First-principles data

At the r2SCAN+rVV10 level, initially bare amorphous HfO2, after adsorbing 2.5 HF per nm² (1.20 nm² cell) (remark: a rebuilt layer, which a real surface needn't reach; from a provisional projection; one patch of a glass that a learned potential made) shows an average O-Hf back-bond ICOHP before surface modification (bonds that stay intact, surface O that receives 1 added H) of -6.83 eV and a final-state average ICOHP of the unbroken back bonds to Hf of surface O atoms having 1 added H neighbors of -3.63 eV.